Relaxed structures from a DFT study of interstitial Ni inside the layer in free-standing monolayer 1T-SnS2

They can include metastable forms and reference structures, such as a clean host or a free molecule. Learned potentials proposed many of the starting structures, and made any amorphous part.

A slab (NiS72Sn36, charge +2, net moment 2 μB), relaxed in r2SCAN+rVV10:
109
Lattice="21.931 0 0 -10.9655 18.9928 0 0 0 19" pbc="T T F"
S 16.328 1.15 7.687
S 19.973 1.303 7.669
S 9.161 13.565 7.689
S 11.115 16.644 7.673
S 7.395 16.93 7.696
S 12.738 1.073 7.82
S 14.579 4.266 7.83
S 7.299 10.494 7.82
S 10.984 10.493 7.832
S 1.827 13.717 7.846
S 5.498 13.709 7.768
S 3.656 16.899 7.768
S 9.085 1.052 7.909
S 7.262 4.193 7.928
S 10.925 4.218 7.869
S 18.256 4.31 7.856
S 5.454 7.341 7.908
S -1.808 7.389 7.943
S 9.115 7.352 7.869
S 12.782 7.38 7.87
S 16.441 7.413 7.893
S 0.006 10.548 7.913
S 3.651 10.535 7.868
S 14.64 10.533 7.894
S -3.646 10.557 7.922
S -5.471 13.733 7.945
S -1.828 13.724 7.914
S 12.86 13.657 7.859
S -0.017 16.887 7.869
S 5.379 1.029 8.049
S 3.58 4.142 8.048
S 1.817 7.362 7.964
S -3.682 16.886 7.966
S 0.054 4.183 8.07
S -7.316 16.949 8.073
Ni 10.444 18.692 8.137
S 1.478 0.853 8.512
Sn 18.169 0.128 9.015
Sn 9.195 15.668 9.018
Sn 14.59 0.017 9.23
Sn 7.31 12.627 9.23
Sn 5.5 15.838 9.187
Sn 10.969 0 9.334
Sn 12.767 3.175 9.309
Sn 16.389 3.225 9.265
Sn 20.006 3.252 9.342
Sn 10.953 6.324 9.341
Sn 14.597 6.346 9.345
Sn 5.484 9.499 9.332
Sn 9.133 9.469 9.31
Sn 12.794 9.468 9.346
Sn 10.988 12.581 9.269
Sn 3.668 12.675 9.292
Sn 12.819 15.702 9.348
Sn 1.845 15.831 9.292
Sn 9.133 3.165 9.372
Sn 7.307 6.326 9.372
Sn 3.663 6.367 9.433
Sn 18.241 6.384 9.373
Sn -5.483 9.497 9.38
Sn -1.823 9.522 9.395
Sn 1.837 9.523 9.383
Sn 14.648 12.606 9.375
Sn -3.631 12.654 9.396
Sn 0.018 12.672 9.359
Sn -1.8 15.822 9.384
Sn -3.618 18.982 9.434
Sn 5.497 3.174 9.451
Sn -0.015 6.395 9.464
Sn -5.435 15.783 9.466
Sn 1.819 3.293 9.653
Sn -7.201 18.923 9.655
S 9.348 18.059 10.319
S 7.397 14.843 10.607
S 5.588 17.978 10.606
Sn 0.436 0.253 10.738
S 14.629 2.099 10.731
S 18.236 2.072 10.695
S 9.131 11.619 10.732
S 3.725 14.813 10.722
S 10.912 14.756 10.7
S 10.975 2.102 10.806
S 9.131 5.272 10.829
S 12.781 5.263 10.8
S 16.425 5.266 10.803
S 10.948 8.437 10.801
S 14.608 8.434 10.832
S 7.307 8.453 10.806
S 1.867 11.647 10.814
S 12.773 11.591 10.806
S 5.515 11.653 10.754
S 0.055 14.786 10.815
S 1.885 17.942 10.754
S 7.313 2.104 10.889
S -1.869 5.29 10.871
S 5.477 5.282 10.888
S -3.658 8.454 10.859
S 0.004 8.492 10.89
S 3.678 8.492 10.853
S -5.473 11.597 10.86
S -1.8 11.622 10.857
S -7.318 14.729 10.874
S -3.609 14.75 10.891
S -1.771 17.932 10.854
S 3.613 2.086 11.007
S 1.843 5.401 10.994
S -5.366 17.889 10.998
S -0.087 2.484 11.329
S -8.861 17.677 11.331

A slab (NiS72Sn36, charge +2, net moment 2 μB), relaxed in HSE06:
109
Lattice="21.9573 0 0 -10.9787 19.0156 0 0 0 19" pbc="T T F"
S 16.328 1.16 7.718
S 19.957 1.328 7.654
S 9.168 13.56 7.719
S 11.129 16.618 7.655
S 7.405 16.952 7.714
S 5.504 13.723 7.809
S 3.658 16.92 7.809
S 12.746 1.077 7.872
S 10.933 4.223 7.928
S 14.585 4.275 7.879
S 18.264 4.327 7.885
S 9.123 7.357 7.928
S 12.792 7.385 7.925
S 16.455 7.422 7.939
S 3.657 10.546 7.918
S 7.306 10.499 7.872
S 10.995 10.494 7.879
S 14.655 10.54 7.94
S 1.831 13.734 7.892
S 12.879 13.654 7.886
S -0.017 16.91 7.918
S 9.092 1.054 7.966
S 7.267 4.195 7.987
S 5.458 7.347 7.966
S -1.81 7.4 7.985
S 1.819 7.369 8.015
S -3.652 10.569 7.963
S 0.008 10.562 7.957
S -5.476 13.748 7.985
S -1.828 13.742 7.957
S -3.688 16.906 8.015
S 5.38 1.025 8.11
S 3.578 4.147 8.109
S 0.059 4.186 8.115
S -7.324 16.974 8.116
Ni 10.432 18.699 8.066
S 1.478 0.854 8.556
Sn 18.185 0.139 9.003
Sn 9.213 15.68 9.004
Sn 5.509 15.858 9.205
Sn 14.606 0.018 9.257
Sn 12.778 3.178 9.35
Sn 16.402 3.233 9.288
Sn 20.021 3.265 9.339
Sn 7.318 12.64 9.257
Sn 11.001 12.588 9.289
Sn 3.674 12.691 9.321
Sn 12.838 15.706 9.34
Sn 1.849 15.851 9.321
Sn 10.979 0 9.371
Sn 9.139 3.167 9.416
Sn 7.312 6.331 9.416
Sn 10.962 6.329 9.387
Sn 14.611 6.354 9.382
Sn 18.26 6.395 9.399
Sn -5.49 9.507 9.41
Sn -1.826 9.535 9.42
Sn 1.838 9.536 9.415
Sn 5.489 9.509 9.371
Sn 9.141 9.476 9.35
Sn 12.808 9.476 9.383
Sn 14.668 12.616 9.4
Sn -3.634 12.667 9.42
Sn 0.019 12.688 9.389
Sn -1.801 15.839 9.415
Sn 5.497 3.174 9.494
Sn -0.019 6.406 9.496
Sn 3.664 6.374 9.474
Sn -5.441 15.796 9.496
Sn -3.626 19.002 9.474
Sn 1.815 3.298 9.703
Sn -7.215 18.939 9.704
S 9.373 18.089 10.284
S 7.419 14.868 10.598
S 5.607 18.007 10.597
S 14.65 2.101 10.746
S 18.267 2.075 10.682
S 9.145 11.637 10.747
S 3.736 14.834 10.732
S 10.931 14.782 10.683
Sn 0.433 0.251 10.753
S 10.986 2.102 10.832
S 12.795 5.268 10.826
S 16.445 5.271 10.816
S 10.959 8.447 10.826
S 7.313 8.463 10.832
S 12.787 11.606 10.817
S 1.869 11.662 10.829
S 5.523 11.671 10.77
S 0.056 14.803 10.829
S 1.89 17.963 10.77
S 7.317 2.102 10.915
S -1.877 5.291 10.873
S 5.479 5.286 10.915
S 9.137 5.275 10.858
S 14.626 8.444 10.852
S -3.663 8.465 10.871
S -0.001 8.505 10.903
S 3.678 8.504 10.874
S -5.479 11.61 10.871
S -1.804 11.635 10.867
S -7.334 14.745 10.874
S -3.613 14.762 10.904
S -1.775 17.949 10.875
S 3.609 2.084 11.03
S 1.836 5.412 11.019
S -5.374 17.9 11.019
S -0.082 2.475 11.345
S -8.876 17.707 11.346

A slab (NiS72Sn36, charge +2), relaxed in HSE06:
109
Lattice="21.9573 0 0 -10.9787 19.0156 0 0 0 19" pbc="T T F"
S 16.328 1.175 7.713
S 9.181 13.553 7.713
S 7.373 16.934 7.718
S 12.752 1.082 7.849
S 20.053 1.285 7.815
S 5.501 13.712 7.788
S 11.138 16.724 7.816
S 3.647 16.923 7.787
S 9.109 1.056 7.916
S 7.289 4.209 7.926
S 10.948 4.231 7.902
S 14.6 4.277 7.883
S 18.282 4.299 7.919
S 5.469 7.36 7.917
S 9.138 7.367 7.902
S 12.802 7.391 7.921
S 16.46 7.418 7.942
S 3.655 10.546 7.888
S 7.313 10.502 7.85
S 11.004 10.505 7.883
S 14.654 10.546 7.942
S 0 10.56 7.936
S -1.834 13.735 7.935
S 1.826 13.731 7.866
S 12.863 13.683 7.919
S -0.018 16.908 7.886
S 5.416 1.035 8.008
S 3.604 4.174 8.008
S -1.82 7.395 7.978
S 1.813 7.377 7.972
S -3.655 10.567 7.956
S -5.484 13.742 7.977
S -3.684 16.898 7.971
S 0.018 4.197 8.084
S -7.335 16.932 8.083
Ni 10.44 18.705 8.273
S 1.536 0.887 8.401
Sn 18.143 0.137 9.016
Sn 9.19 15.643 9.016
Sn 14.592 0.016 9.242
Sn 7.309 12.629 9.243
Sn 5.501 15.853 9.175
Sn 10.977 0 9.338
Sn 12.779 3.181 9.336
Sn 16.404 3.236 9.313
Sn 5.488 9.506 9.339
Sn 9.144 9.477 9.337
Sn 11.005 12.588 9.313
Sn 3.669 12.687 9.295
Sn 1.843 15.849 9.295
Sn 5.507 3.179 9.407
Sn 9.143 3.169 9.371
Sn 20.03 3.27 9.426
Sn 7.317 6.334 9.371
Sn 10.966 6.332 9.37
Sn 3.67 6.376 9.411
Sn 14.613 6.356 9.384
Sn 18.264 6.393 9.406
Sn -5.487 9.509 9.408
Sn -1.825 9.533 9.409
Sn 1.838 9.534 9.383
Sn 12.811 9.477 9.384
Sn 14.668 12.621 9.406
Sn -3.636 12.669 9.409
Sn 0.016 12.686 9.366
Sn 12.847 15.711 9.425
Sn -1.803 15.841 9.382
Sn -3.622 19.005 9.409
Sn -0.009 6.402 9.467
Sn -5.439 15.807 9.466
Sn 1.839 3.293 9.569
Sn -7.208 18.962 9.568
S 9.346 18.073 10.141
Sn 0.455 0.263 10.605
S 7.396 14.845 10.596
S 5.575 17.998 10.596
S 14.636 2.095 10.742
S 18.237 2.071 10.724
S 9.132 11.627 10.743
S 5.513 11.659 10.749
S 3.729 14.83 10.705
S 10.912 14.759 10.724
S 1.874 17.961 10.748
S 7.31 2.106 10.848
S 10.977 2.102 10.801
S 5.479 5.277 10.849
S 9.133 5.273 10.822
S 12.791 5.267 10.817
S 16.445 5.28 10.828
S 10.958 8.444 10.818
S 3.678 8.491 10.834
S 7.309 8.455 10.802
S 12.796 11.601 10.829
S 1.867 11.658 10.803
S 0.051 14.804 10.802
S -1.786 17.956 10.833
S 3.616 2.088 10.927
S -1.863 5.318 10.897
S 1.854 5.379 10.946
S 14.629 8.446 10.852
S -3.659 8.469 10.869
S 0.01 8.5 10.88
S -5.474 11.612 10.869
S -1.802 11.637 10.853
S -7.304 14.744 10.896
S -3.613 14.775 10.879
S -5.393 17.932 10.945
S -0.054 2.459 11.287
S -8.876 17.74 11.287

A slab (NiS72Sn36, charge +1, net moment 1 μB), relaxed in HSE06:
109
Lattice="21.9573 0 0 -10.9787 19.0156 0 0 0 19" pbc="T T F"
Ni 10.832 18.933 7.861
S 5.476 1.05 8.044
S 9.142 1.056 8.037
S 12.796 1.065 8.028
S 16.438 1.083 8.003
S 20.015 1.208 7.955
S 3.646 4.218 8.046
S 7.314 4.223 8.034
S 10.97 4.228 8.04
S 14.62 4.243 8.037
S 18.272 4.278 8.042
S 5.485 7.389 8.04
S 9.146 7.387 8.04
S 7.319 10.549 8.029
S 10.984 10.539 8.035
S 3.66 10.564 8.041
S 1.833 13.735 8.039
S 5.499 13.738 8.018
S 9.155 13.695 8.001
S 12.84 13.685 8.038
S 11.052 16.732 7.952
S 0.001 16.904 8.039
S 3.669 16.909 8.018
S 7.364 16.93 8.007
S 1.778 1.026 8.141
S -0.003 4.214 8.089
S -1.83 7.4 8.07
S 1.822 7.393 8.06
S 12.805 7.393 8.052
S 16.459 7.408 8.061
S 14.646 10.548 8.06
S -3.659 10.564 8.067
S 0.001 10.565 8.059
S -5.484 13.73 8.066
S -1.827 13.733 8.057
S -7.33 16.906 8.085
S -3.665 16.897 8.056
Sn 18.268 0.034 9.418
Sn 9.163 15.804 9.416
Sn 10.981 0.001 9.486
Sn 14.626 0.008 9.466
Sn 1.84 3.215 9.52
Sn 5.5 3.175 9.482
Sn 9.148 3.169 9.49
Sn 12.796 3.173 9.49
Sn 16.437 3.192 9.474
Sn 20.074 3.234 9.492
Sn 7.319 6.338 9.491
Sn 10.972 6.335 9.499
Sn 14.626 6.345 9.51
Sn -0.004 6.371 9.526
Sn 3.666 6.355 9.497
Sn 18.276 6.368 9.515
Sn -5.491 9.507 9.521
Sn -1.828 9.52 9.517
Sn 1.834 9.521 9.505
Sn 5.491 9.51 9.489
Sn 9.146 9.495 9.49
Sn 12.807 9.494 9.509
Sn 10.983 12.639 9.471
Sn 14.653 12.643 9.511
Sn -3.648 12.673 9.515
Sn 0.008 12.682 9.505
Sn 3.664 12.682 9.483
Sn 7.32 12.663 9.466
Sn -5.463 15.826 9.521
Sn -1.816 15.843 9.502
Sn 1.837 15.848 9.482
Sn 5.49 15.847 9.46
Sn 12.838 15.768 9.488
Sn -7.274 19.001 9.517
Sn -3.642 19.013 9.494
Sn 0.061 0.035 10.29
S 3.637 2.099 10.938
S 7.307 2.108 10.939
S 10.973 2.108 10.941
S 14.638 2.111 10.929
S 18.292 2.109 10.913
S 5.48 5.273 10.941
S 9.137 5.275 10.944
S 7.313 8.449 10.942
S 3.664 8.458 10.95
S 5.499 11.632 10.931
S 9.148 11.622 10.928
S 0.016 14.797 10.949
S 3.678 14.801 10.927
S 7.342 14.807 10.894
S 10.973 14.787 10.909
S -1.822 17.96 10.946
S 1.844 17.961 10.93
S 5.515 17.97 10.895
S -1.839 5.296 10.968
S 1.834 5.298 10.968
S 12.799 5.275 10.951
S 16.458 5.278 10.956
S 10.968 8.446 10.951
S 14.632 8.449 10.968
S -3.658 8.459 10.973
S 0.006 8.466 10.972
S -5.483 11.619 10.971
S -1.82 11.627 10.966
S 1.843 11.632 10.95
S 12.8 11.616 10.953
S -7.311 14.775 10.964
S -3.644 14.788 10.968
S 9.049 17.901 11.031
S -5.473 17.954 10.964
S -0.027 2.28 11.139
S -9.017 17.852 11.136

A slab (NiS72Sn36, charge +2, net moment 2 μB), relaxed in rev-vdW-DF2:
109
Lattice="22.0974 0 0 -11.0487 19.1369 0 0 0 19" pbc="T T F"
S 16.461 1.152 7.659
S 20.177 1.274 7.695
S 9.229 13.679 7.661
S 5.533 13.806 7.735
S 11.192 16.835 7.7
S 3.674 17.025 7.735
S 7.424 17.042 7.675
S 12.838 1.079 7.779
S 11.011 4.251 7.824
S 14.694 4.293 7.795
S 18.398 4.326 7.83
S 9.187 7.411 7.824
S 12.88 7.437 7.831
S 3.674 10.612 7.825
S 7.354 10.578 7.779
S 11.065 10.579 7.797
S 1.836 13.818 7.805
S 12.945 13.772 7.833
S -0.022 17.013 7.826
S 9.156 1.058 7.86
S 7.32 4.226 7.878
S -1.825 7.435 7.904
S 1.824 7.413 7.919
S 5.495 7.4 7.86
S 16.565 7.463 7.856
S -3.681 10.634 7.878
S 0.001 10.624 7.867
S 14.746 10.615 7.857
S -5.523 13.839 7.906
S -1.848 13.826 7.868
S -3.717 17.011 7.921
S 5.425 1.037 7.999
S 0.047 4.206 8.036
S 3.61 4.178 7.998
S -7.382 17.076 8.04
Ni 10.588 18.872 8.242
S 1.512 0.872 8.466
Sn 18.298 0.113 9.02
Sn 9.247 15.787 9.024
Sn 14.695 0.012 9.217
Sn 7.358 12.719 9.217
Sn 5.533 15.952 9.175
Sn 11.049 -0.002 9.309
Sn 9.202 3.189 9.342
Sn 12.862 3.198 9.287
Sn 16.513 3.245 9.258
Sn 20.156 3.265 9.348
Sn 7.362 6.374 9.342
Sn 11.036 6.372 9.317
Sn 14.707 6.392 9.327
Sn 9.201 9.54 9.288
Sn 12.889 9.54 9.328
Sn 5.523 9.569 9.308
Sn 11.067 12.678 9.261
Sn 0.012 12.765 9.333
Sn 3.689 12.766 9.272
Sn 1.852 15.949 9.272
Sn 5.54 3.198 9.421
Sn -0.016 6.436 9.445
Sn 3.691 6.415 9.403
Sn 18.379 6.424 9.355
Sn -1.841 9.589 9.368
Sn 1.846 9.591 9.357
Sn 16.57 9.567 9.36
Sn -3.665 12.748 9.37
Sn 14.752 12.705 9.357
Sn 12.906 15.826 9.354
Sn -5.483 15.905 9.448
Sn -1.82 15.94 9.359
Sn -3.647 19.126 9.404
Sn 1.841 3.313 9.629
Sn -7.256 19.075 9.631
S 9.393 18.181 10.347
S 7.439 14.944 10.624
S 5.614 18.108 10.623
Sn 0.431 0.25 10.736
S 14.733 2.111 10.735
S 18.362 2.082 10.718
S 9.194 11.702 10.736
S 3.742 14.918 10.725
S 10.984 14.859 10.722
S 11.054 2.117 10.799
S 9.199 5.311 10.821
S 12.876 5.301 10.798
S 16.548 5.305 10.808
S 7.36 8.514 10.799
S 11.028 8.499 10.799
S 14.718 8.497 10.831
S 3.703 8.552 10.846
S -1.82 11.707 10.849
S 1.873 11.729 10.809
S 5.549 11.734 10.755
S 12.869 11.677 10.811
S 0.046 14.894 10.81
S -1.79 18.067 10.847
S 1.889 18.076 10.755
S 7.372 2.12 10.878
S -1.88 5.328 10.881
S 5.521 5.324 10.877
S -3.687 8.515 10.856
S 0 8.554 10.884
S -5.518 11.686 10.857
S -7.375 14.845 10.885
S -3.64 14.86 10.886
S 3.663 2.114 11.005
S 1.86 5.439 10.988
S -5.408 18.029 10.991
S -0.082 2.505 11.338
S -8.923 17.815 11.341

A slab (NiS128Sn64, charge +2, net moment 2 μB), relaxed in r2SCAN+rVV10:
193
Lattice="29.2413 0 0 -14.6207 25.3237 0 0 0 19" pbc="T T F"
S 23.642 1.161 7.68
S 27.287 1.306 7.671
S 12.827 19.894 7.681
S 9.164 20.042 7.745
S 14.775 22.977 7.673
S 7.318 23.239 7.744
S 11.052 23.262 7.683
S 20.058 1.087 7.8
S 21.887 4.285 7.83
S 10.97 16.827 7.801
S 14.654 16.812 7.831
S 7.319 16.872 7.824
S 5.49 20.052 7.803
S 3.65 23.226 7.823
S 12.764 1.056 7.909
S 16.419 1.067 7.861
S 10.933 4.21 7.93
S 14.591 4.223 7.896
S 18.243 4.243 7.863
S 25.562 4.323 7.859
S 9.112 7.363 7.931
S 12.771 7.373 7.909
S 16.427 7.388 7.898
S 20.081 7.412 7.894
S 23.741 7.432 7.905
S 0.004 10.548 7.947
S 3.647 10.536 7.934
S 7.297 10.526 7.91
S 10.952 10.525 7.896
S 14.612 10.532 7.898
S 18.269 10.547 7.911
S -3.654 10.56 7.933
S 21.923 10.564 7.922
S -5.481 13.718 7.928
S -1.824 13.718 7.922
S 1.829 13.712 7.907
S 5.481 13.705 7.881
S 9.133 13.686 7.862
S 12.795 13.677 7.863
S 16.459 13.685 7.894
S 20.11 13.704 7.922
S 18.307 16.844 7.905
S -7.302 16.88 7.933
S -3.653 16.885 7.922
S 0.001 16.883 7.895
S 3.658 16.88 7.858
S 16.524 19.975 7.86
S -5.484 20.054 7.947
S -1.832 20.051 7.906
S 1.827 20.052 7.858
S -3.673 23.214 7.933
S -0.012 23.218 7.88
S 9.096 1.049 7.962
S 7.268 4.196 7.975
S -1.812 7.396 7.961
S 1.815 7.365 8.001
S 5.456 7.353 7.963
S -9.122 20.057 7.96
S -7.336 23.213 8
S 5.385 1.03 8.075
S 3.584 4.149 8.075
S 0.051 4.189 8.083
S -10.968 23.274 8.083
Ni 14.103 25.024 8.142
S 1.481 0.855 8.507
Sn 25.473 0.13 9.006
Sn 12.849 21.995 9.009
Sn 21.89 0.021 9.213
Sn 10.964 18.946 9.213
Sn 9.151 22.165 9.165
Sn 14.621 -0.001 9.35
Sn 18.261 0.007 9.296
Sn 16.43 3.169 9.342
Sn 20.066 3.185 9.299
Sn 23.689 3.237 9.263
Sn 27.307 3.262 9.343
Sn 10.959 12.644 9.342
Sn 5.489 15.835 9.319
Sn 9.137 15.811 9.296
Sn 12.791 15.785 9.3
Sn 14.648 18.896 9.264
Sn 3.666 18.999 9.306
Sn 7.318 18.997 9.254
Sn 16.478 22.018 9.345
Sn 1.838 22.16 9.319
Sn 5.49 22.163 9.254
Sn 9.142 3.165 9.423
Sn 12.787 3.164 9.38
Sn 7.311 6.335 9.424
Sn 10.959 6.328 9.391
Sn 14.606 6.328 9.371
Sn 18.252 6.34 9.357
Sn 21.892 6.368 9.354
Sn 25.538 6.402 9.381
Sn -5.503 9.528 9.393
Sn -1.838 9.538 9.414
Sn 1.828 9.531 9.429
Sn 5.484 9.514 9.402
Sn 9.133 9.492 9.381
Sn 12.784 9.486 9.371
Sn 16.435 9.489 9.375
Sn 20.086 9.505 9.384
Sn 14.616 12.637 9.357
Sn 18.275 12.642 9.384
Sn -7.311 12.662 9.396
Sn -3.653 12.679 9.396
Sn 0.005 12.684 9.394
Sn 3.661 12.679 9.374
Sn 7.31 12.663 9.351
Sn -9.12 15.794 9.392
Sn -5.467 15.821 9.396
Sn -1.815 15.835 9.381
Sn 1.838 15.839 9.353
Sn 16.461 15.775 9.354
Sn 18.313 18.916 9.381
Sn -7.279 18.963 9.414
Sn -3.634 18.986 9.393
Sn 0.015 18.996 9.353
Sn -5.453 22.142 9.428
Sn -1.81 22.155 9.373
Sn -3.639 25.316 9.401
Sn 5.499 3.175 9.483
Sn -0.025 6.404 9.487
Sn 3.662 6.376 9.472
Sn -9.088 22.1 9.487
Sn -7.268 25.307 9.471
Sn 1.817 3.296 9.667
Sn -10.857 25.249 9.666
S 12.994 24.384 10.316
S 11.048 21.171 10.591
S 9.238 24.307 10.59
Sn 0.43 0.248 10.726
S 21.937 2.1 10.72
S 25.542 2.074 10.689
S 12.787 17.948 10.721
S 9.163 17.976 10.723
S 7.374 21.14 10.687
S 14.568 21.082 10.692
S 5.528 24.272 10.722
S 14.625 2.101 10.825
S 18.284 2.101 10.78
S 12.785 5.267 10.849
S 16.441 5.264 10.824
S 20.092 5.263 10.804
S 23.729 5.271 10.805
S 10.954 8.438 10.849
S 14.607 8.433 10.841
S 18.263 8.432 10.841
S 21.917 8.443 10.849
S 5.491 11.633 10.844
S 9.132 11.615 10.826
S 12.779 11.606 10.824
S 16.434 11.6 10.841
S 0.02 14.794 10.845
S 3.677 14.801 10.817
S 7.323 14.799 10.79
S 10.961 14.783 10.781
S 14.604 14.768 10.804
S 18.271 14.759 10.848
S -1.799 17.945 10.845
S 16.43 17.914 10.806
S 1.86 17.957 10.805
S 5.518 17.969 10.759
S 0.035 21.108 10.816
S 3.7 21.119 10.759
S -1.801 24.263 10.843
S 1.857 24.267 10.789
S 7.302 2.097 10.926
S 10.965 2.1 10.868
S -1.882 5.291 10.88
S 5.467 5.275 10.927
S 9.128 5.27 10.88
S 7.301 8.446 10.869
S -3.672 8.462 10.87
S -0.017 8.491 10.918
S 3.661 8.482 10.904
S -5.483 11.617 10.867
S -1.826 11.633 10.872
S 1.837 11.639 10.869
S 20.097 11.603 10.86
S -7.301 14.767 10.866
S -3.64 14.781 10.861
S -9.128 17.912 10.87
S -5.459 17.927 10.872
S -10.98 21.049 10.881
S -7.276 21.064 10.917
S -3.623 21.095 10.868
S -5.445 24.254 10.903
S 3.602 2.079 11.022
S 1.828 5.393 11.018
S -9.036 24.211 11.017
S -0.095 2.473 11.329
S -12.526 24.004 11.329
